First-principles data

## Au5Pd4Sc (space group P-1, No. 2), (001) surface, film 6.1 angstroms in thickness
r²SCAN+SOC results
workfunction: 5.02 eV

## AlAs2B (space group R3m, No. 160), (11-20) surface, film 9.2 angstroms in thickness
HISS results
ionization potential (IP): 5.72 eV

## Ca4N8TaZr3 (space group R-3m, No. 166), Hf atom occupying a Zr lattice site, 1 out of 6
r²SCAN+D3(BJ) results
ΔE_sub: -0.16 eV

## SrMoN3 (space group P1), Nb substituting for Mo (site 1 of 2), 1 in 6
TASK results
total spin magnetic moment of the cell: 1 Bohr magnetons
maximum site-projected spin moment: 0.297 Bohr magnetons